compound  space group  functional  result
CaHf3S6F2  R-3m  r2SCAN+rVV10  formation energy -2.38 eV per atom
Sc2CF2 MXene  -  PBE  density 3.35 g/cm³; cohesive energy 6.13 eV/atom